First-principles data

Task: estimate the GGA-PBEsol result for SnThTe<sub>3</sub> (#11).
Answer: mean electron effective mass 0.78 m_e

Task: estimate the MS2 result for La2LuScO6 (P-6m2).
Answer: mean electron effective mass 0.53 m_e

Q: What does r²SCAN+rVV10 give for SnTi<sub>2</sub>S<sub>6</sub> (#164)?
A: The mean electron effective mass is 0.77 m_e.

Task: estimate the r²SCAN+D3(BJ) result for ordered BiSe<sub>1.75</sub>S<sub>0.25</sub> (#8) ([010] axis strained uniaxially by -1.6%).
Answer: mean electron effective mass 0.24 m_e

Q: What does r²SCAN give for Sc<sub>3</sub>Ga<sub>2</sub>InN<sub>6</sub> (#38) ((001)-plane biaxial strain: +2%, cell clamped out of plane)?
A: The mean electron effective mass is 0.10 m_e.

Q: What does SG4 give for Al<sub>4</sub>ZnAs<sub>4</sub>S (#160)?
A: The mean electron effective mass is 0.33 m_e.

Task: estimate the r²SCAN result for Ag3LaGa2O6 (C2/m) (+1% uniaxial strain along [100]).
Answer: mean electron effective mass 0.40 m_e

Q: What does GGA-PBEsol give for Pb3Sn2O7 (R-3c)?
A: The mean electron effective mass is 1.24 m_e.

Q: What does r²SCAN+D3(BJ) give for C<sub>14</sub>H<sub>24</sub>Si<sub>2</sub> (#12) (P = 2 GPa) (remark: doubtful)?
A: The mean electron effective mass is 1.75 m_e.

Q: What does r²SCAN+rVV10 give for CSe<sub>2</sub> (#205) (P = 2 GPa)?
A: The mean electron effective mass is 1.43 m_e.

Q: What does GGA-PBEsol give for SrMg3PbN4 (Cm)?
A: The mean electron effective mass is 0.11 m_e.

Task: estimate the GLLB-SC result for Rb<sub>2</sub>GeClBr<sub>5</sub> (#107) (biaxial ε<sub>∥</sub> = +0.8%, (001) plane).
Answer: mean electron effective mass 0.53 m_e

Task: estimate the r²SCAN result for Ga<sub>2</sub>In<sub>2</sub>GeO<sub>8</sub> (#12) (biaxial ε<sub>∥</sub> = -1%, (001) plane).
Answer: mean electron effective mass 0.26 m_e

Task: estimate the SCAN result for NbTaY<sub>2</sub>O<sub>8</sub> (#3).
Answer: mean electron effective mass 3.96 m_e

Q: What does GGA-PBEsol give for PdBaS<sub>2</sub> (#63) (biaxial ε<sub>∥</sub> = -2%, (001) plane)?
A: The mean electron effective mass is 0.53 m_e.

Task: estimate the BEEF-vdW result for Ca<sub>3</sub>PbS<sub>4</sub> (#65).
Answer: mean electron effective mass 0.55 m_e